DFT results

Compound & Symmetry & Method & Remark & Excess enthalpy over a mechanical mixture of P63mc InSb and P63mc InAs [meV/atom] \\
\hline
In3Sb2As & Cmc21 & HSEsol & doubtful: it includes the strain energy of another functional's geometry & 7.756 \\